{"compound": "zinc-blende GaAs", "space_group": "F-43m, No. 216", "system": "complex formed by a hydrogen interstitial and an arsenic vacancy defect, total magnetic moment 1 μB for q = -1 and 0 μB for q = -2", "method": "HSE06 hybrid DFT", "remark": "one charge is never the lowest (negative U); the same atoms are lower as another defect", "mass-weighted displacement ΔQ between the charge states (-1/-2) [amu^½ Å]": 11.85, "largest displacement of an atom between the charge states (-1/-2) [Å]": 1.11}
{"compound": "Cl_O in a-InGaZnO4 (cooling rate 270 K/ps)", "system": "threefold O site in the pristine host, with Ga at 1.82 Å and In at 2.14 and 2.32 Å", "method": "DD-PBE0", "remark": "a learned potential made the glass; not checked against measurements; one site in one model; includes a lasting rearrangement of the glass", "Fermi level, counted upwards from the conduction band minimum, at which the ion takes two electrons and parts into a neutral O vacancy and a distant ion (charge +1) [eV]": 0.01}
{"compound": "ZrSiO4", "space_group": "I41/amd, No. 141", "system": "silicon vacancy defect, charge state 0, total spin 1, approximate point group C1", "method": "PBEsol on HSE06 geometries", "remark": "a lower, rearranged state exists; the state is in doubt", "net spin on all the O atoms [electrons]": 1.98, "net spin on all the Si atoms [electrons]": 0.00, "net spin on all the Zr atoms [electrons]": 0.02}
{"compound": "wurtzite AlN", "space_group": "P63mc", "system": "Ge on Al's site next to S on N's site, charge +1, spin 1/2, about Cs symmetry, nucleus: Ge with 3 N at 1.90 to 1.91 Å and 1 S at 2.34 Å, part of the defect and with the most spin", "method": "r2SCAN on HSE06 geometries", "remark": "this charge is never the stable one; the isotropic part lacks core polarization", "isotropic ⁷³Ge hyperfine coupling a [MHz]": -312, "axial ⁷³Ge hyperfine coupling b (A∥ = a + 2b) [MHz]": -17.3}
{"compound": "Mo3Al", "space_group": "Pm-3n", "system": "Bi on Mo's site", "method": "r2SCAN meta-GGA", "Bader charge of Bi [e]": -0.61, "magnetic moment of Bi [μB]": 0, "relaxation volume [Å³]": 10.8, "shortest Bi-Mo distance [Å]": 2.62, "shortest Bi-Al distance [Å]": 2.86}
{"compound": "a Si dangling bond (backed by three Si) near the interface of HfSiO4 on Si(001)", "system": "0.6 Å into the Si from interface 1, the upper (001) face of Si against HfSiO4, total charge 0, reaction: Si• + H2S → Si-SH + H", "method": "HSE06 hybrid DFT", "remark": "one path at one site in one model; a route with other bond changes is lower; the released atom ends up bonded, not free; an end point may not be fully relaxed; more than one step, with one saddle converged; the path dips below its start; not checked against measurements", "forward barrier [eV]": 0.66}
{"compound": "AlH3(N(CH3)3) adsorbed on Al/Ir-terminated IrAl(110) precovered with 3.9 Al per nm²", "system": "1.02 nm² cell", "method": "r2SCAN+rVV10//rev-vdW-DF2", "remark": "the same calculation in rev-vdW-DF2 missed its lab check on clean surfaces; the surface itself rearranges", "adsorption energy (negative if bound) [eV]": -2.32}
{"compound": "amorphous In-Ga-Zn oxide (In:Ga:Zn = 3:1:1)", "system": "O atom (bonded to 2 In and 1 Zn; 3.98 Å from the defect) at an O vacancy with one H 2.2 Å away (charge -1; as H on metal; the missing O was bonded to 2 In and 1 Zn; the metals nearest to the vacant site are In at 1.6 Å, Zn at 1.7 Å, In at 2.4 Å, Ga at 3.3 Å and In at 3.5 Å)", "method": "r2SCAN meta-GGA", "remark": "not checked against measurements; a learned potential made the glass; it may ionize in a larger cell; metals trap two of the electrons, and in HSE06 such forms are almost never as stable as charge +1; without the cell's charged background, about 0.2 eV higher per unit of positive charge; with the core hole its sign may differ", "initial-state O 1s binding-energy shift (relative to its element's mean in the defect-free film) [eV]": -0.52, "initial-state O 1s binding-energy shift (relative to the same atom without the defect) [eV]": -0.09}
{"compound": "hexagonal GaN", "system": "complex formed by manganese on the gallium site and fluorine on the nitrogen site, charge +2, spin 2, about Cs symmetry, nucleus: Ga with 4 N at 1.93 to 1.98 Å, 3.13 Å from the atom with the most spin, mean of 2 alike", "method": "HSE06 hybrid DFT", "remark": "the isotropic part lacks core polarization", "principal ⁶⁹Ga hyperfine value (smallest in size) [MHz]": 8.33, "principal ⁶⁹Ga hyperfine value (middle in size) [MHz]": 8.74, "principal ⁶⁹Ga hyperfine value (largest in size) [MHz]": 10.5}
{"compound": "cubic Y2O3", "space_group": "Ia-3", "system": "N on O's site next to a vacancy of Y, charge -3, spin 1/2, on the Y site with 6 O at a mean 2.28 Å, about C1 symmetry, nucleus: O with 4 Y at 2.22 to 2.38 Å, 2.89 Å from the atom with the most spin", "method": "r2SCAN on HSE06 geometries", "quadrupole coupling eQVzz/h of ¹⁷O [MHz]": -1.09, "net spin on the atom (in its Voronoi cell) [electrons]": 0.024}
{"compound": "amorphous SiO2 with 4.1 OH/nm²", "system": "band of the Si-O stretch of OH bonded to Hf and Si (one mode per cell) at the reacting site after the step (O)2HfCl2* + H2O → (O)2HfCl(OH)* + HCl (earlier: HfCl4 binds at O-H and loses Cl as HCl, then the grafted group loses Cl as HCl to another O-H), 1.5 nm² per periodic cell", "method": "HSE06-D3(BJ)", "remark": "such values missed their lab check in r2SCAN+rVV10; one small patch, and a learned potential made the glass; the product may have lower forms", "harmonic wavenumber [cm-1]": 832}
{"compound": "amorphous In-Ga-Zn oxide (In:Ga:Zn = 1:3:2)", "system": "O atom (of a hydroxyl; neighbours Zn at 2.01 Å (which has 4 O), In at 2.21 Å (5 O), Zn at 2.23 Å (4 O); H at 0.971 Å; 0.97 Å from the defect) at interstitial H (charge +1; as a hydroxyl; nearest metals Zn at 2.4 Å, In at 2.5 Å, Zn at 2.6 Å, Ga at 2.8 Å and Zn at 3.5 Å), 1 eV broadening, energy scale calibrated to ZnO's measured peak", "method": "r2SCAN with a full core hole", "remark": "not checked against measurements; a learned potential made the glass", "peak cross-section of the O K-edge absorption (1st of 2 peaks) [Mb]": 1.45, "peak cross-section of the O K-edge absorption (2nd of 2 peaks) [Mb]": 0.70}